DFT results

Q: What does AM05 give for monoclinic Mg₃Zn₃GeS₈ [C2/m] (remark: doubtful: it includes the strain energy of another functional's geometry)?
A: The enthalpy of formation is -0.8 eV per atom.